When an In atom (bonded to 5 O; 3.29 Å from the defect) at an O vacancy holding one H (charge +1; as H on metal; the missing O was bonded to 3 In and 1 Zn; nearest metals In at 1.9 Å, In at 2.5 Å, In at 2.5 Å, Zn at 2.6 Å and In at 3.3 Å) in amorphous phase of In-Ga-Zn-O with 5:1:3 cation stoichiometry is calculated with HSE06 on r2SCAN geometries (remark: such values missed their lab check, which had only other elements; a learned potential made the glass; includes a lasting rearrangement of the glass), the indium-115 quadrupolar coupling C_Q is -289 MHz. When a C atom (in C2F3O2; bonded to 2 O and C, and to Si of the surface) of reacted CF3COOH (split into C2F3O2 (on Si) and H (on Si)) on p(2×2) asymmetric-dimer reconstruction of clean Si(100) (adsorption density 0.85 nm⁻²) is calculated with HSE06 ΔSCF on r2SCAN+rVV10 geometries (remark: not checked against measurements; other products may be lower), the chemical shift ΔEb of the carbon 1s binding energy relative to carbon bonded to 2 oxygen atoms and to carbon in CF3COOH vapour is -4.47 eV. We ran r2SCAN-D4//ωB97X-D3(BJ) on the reactant complex of the gas-phase protolysis Rh(acac)3 + HCl → Rh(acac)2Cl + Hacac (singlet; Hacac: acetylacetone (enol), acac: acetylacetonate) (remark: not checked against measurements) and found that its enthalpy minus the summed enthalpies of the isolated reactants, all at 298 K is -36.6 kJ/mol. When an ordered monolayer of the phosphonic acid C18H39O3P (R-PO(OH)2 → RPO3* + H2, R = octadecyl) on Cu(111) (clean surface) is calculated with BEEF-vdW on rev-vdW-DF2 geometries (remark: not checked against measurements; a small difference, which magnifies errors; at one density or more, includes a rearrangement of the surface), the ΔE_rxn per additional molecule for a coverage change from 4.55 to 5.21 nm⁻² (exothermic if negative) is 1.6 eV. When the V_Ta–Cl complex in tantalum nitride (space group P-62m, hexagonal) (lowest in energy of the symmetry-distinct Ta sites, Cl coordination: 1 Ta + 6 N, incl. vacancy formation, reference states: gaseous Cl2 for Cl, pure element for the removed Ta) is calculated with r²SCAN (remark: not checked against measurements), the dissolution energy neglecting zero-point vibrations is 6.15 eV and the ZPE-corrected solution energy is 6.18 eV. We ran RPBE//rev-vdW-DF2 on the reaction RhH(CO)4* + H* → Rh(CO)4* + H2* on Rh(111) (remark: this method puts whole depositions too far uphill; a bond is so stretched that an adsorbate may be little more than its pieces; a ligand is bound by another atom than usual) and found that its ΔE of reaction with adsorbates at infinite separation is -0.29 eV. When He_i diffusion in molybdenum (space group Im-3m, cubic) (at the top of the highest barrier on the 3D diffusion pathway, 3 Mo neighboring He) is calculated with r²SCAN, the energy ħω of the lower of the two He modes transverse to the diffusion path (frozen lattice) is 75 meV and the higher He vibrational frequency ħω normal to the jump path in a rigid host lattice is 79 meV. When an N atom (in C12H31N4W; bonded to H, 2 C and W; donating an H bond to O) of reacted W(NtBu)2(NMe2)2 (turned into C12H31N4W (with H from the slab, on O)) on α-quartz SiO2(0001) with 9.7 geminal silanols per nm² (coverage 0.70 per nm²) is calculated with r2SCAN+rVV10 (remark: other products may be lower), the N-H bond distance is 1.02 Å, the N-C bond distance is 1.47 Å, the N-W bond distance is 2.30 Å, the H···O hydrogen-bond length (as donor) is 2.00 Å and the perpendicular height above the outermost heavy atom of the adsorbate-free substrate is 1.9 Å. We ran ωB97M-V/SMD//B3LYP-D4 with 12 explicit outer waters and a learned potential's vibrations on the aqueous conversion of [Ni(NH2OH)(H2O)5]²⁺ (octahedral, triplet, ligand bound by 1 amine N, protonated at O on N) to [Ni(NH2OH)(H2O)5]²⁺ (octahedral, triplet, ligand bound by 1 O on N, protonated at amine N) (ligand, in any protonation state: hydroxylamine) (remark: not checked against measurements; unsure by about 10 kJ/mol) and found that its ΔG° at 25 °C is 11.0 kJ/mol. We ran optB88-vdW//rev-vdW-DF2 on the elementary step cyclo[CCCHCHCH]_ads → CCHCHCHC_ads at the Al/Ir-terminated IrAl(110) surface (remark: the same calculation in rev-vdW-DF2 missed its lab check; the barrier may be too low, as DFT didn't follow the whole path) and found that its activation barrier relative to the adsorbed reactant is 0.81 eV. When the reaction SiMe2(NMe2)2 → SiMe2(NMe2)* + NMe2* (SiMe2(NMe2)2 = bis(dimethylamino)dimethylsilane) on bare (0001) face of ruthenium (1.01 nm² supercell) is calculated with r2SCAN+rVV10 (remark: this method missed its lab check on barriers), the activation energy Ea referenced to the adsorbed state is 0.61 eV and the ETS − E(separated reactants) is -1.46 eV. We ran HSE06 on r2SCAN geometries on a Zn atom (neighbours O at 1.89, 1.90 and 1.95 Å; H at 1.74 Å; nearest metal Zn at 2.70 Å; 1.74 Å from the defect) at interstitial H (charge 0; as H on metal; nearest metals Zn at 1.7 Å, Zn at 1.9 Å, In at 2.1 Å, In at 2.7 Å and Zn at 3.1 Å) in amorphous In-Zn oxide (In:Zn = 1:3) (remark: a learned potential made the glass; the structure isn't a minimum in HSE06; the isotropic part lacks core polarization; this form is never the stable one in HSE06) and found that its isotropic ⁶⁷Zn hyperfine coupling constant is -36.4 MHz, its smallest-magnitude principal value of the ⁶⁷Zn hyperfine tensor is -19.7 MHz, its intermediate-magnitude principal component of the zinc-67 hyperfine interaction is -41.1 MHz and its largest-magnitude principal component of the zinc-67 hyperfine interaction is -48.4 MHz. When B incorporated on the Ga sublattice neighboring interstitial N in gallium nitride (lowest-energy structure taken separately for each charge) is calculated with DD-r2SCAN (remark: not checked against measurements), the relaxation volume (charge state +1, electron reservoir at the VBM) is -0.1 Å³, the relaxation volume for q = +1, EF at the CBM is 5.9 Å³, the sensitivity of the defect formation energy to biaxial tensile strain in the (001) plane, charge state +1, electron chemical potential at the VBM is -91 meV/%, the dE_f/dε for uniaxial stress ∥ [100] (ε > 0 in tension, q = +1, EF = E_VBM, min. over orientations) is -77 meV/% and the formation energy change per unit tensile strain under [100] uniaxial stress, highest value over orientations, q = +1, EF at the valence band maximum is 62 meV/%. When a surface O atom (bonded to 2 Al; 0.9 Å below the surface's top heavy atom) of bare non-crystalline Al2O3 is calculated with HSE06 ΔSCF on r2SCAN+rVV10 geometries (remark: one small patch, and a learned potential made the glass), the vacuum-referenced O 1s core-level binding energy calibrated against one experimental peak is 536.91 eV and the EB(O 1s) − EB(substrate O 1s) is 0.09 eV. When the H_O defect, a single H in place of O, in a-Ga2O3 (averaged across sites) is calculated with HSE06 + transition-state theory with r2SCAN prefactors (remark: a learned potential made the glass; not checked against measurements), the log10 of the hop rate (s⁻¹) for the lowest-barrier jump of metal-bound H to form a hydroxyl, charge state +1, 100 °C is -4.4, the log10 of the hop rate (s⁻¹) for the lowest-barrier jump of metal-bound H to form a hydroxyl, charge state +1, 250 °C is 0.5 and the log10 of the hop rate (s⁻¹) for the lowest-barrier jump of metal-bound H to form a hydroxyl, charge state +1, 400 °C is 3.3. When the gas-phase dissociative electron attachment e⁻ + Ru(allyl)(CO) → Ru(CO) + allyl⁻ is calculated with PBE0-D3(BJ)//ωB97X-D3(BJ) (remark: not checked against measurements), the thermodynamic threshold (T = 0 K) is 2.41 eV.